Simulation summary

Within rVV10, InGaTeS<sub>2</sub> [Cmc2<sub>1</sub>, #36] is found to have a CBM effective mass of 0.12 m_0.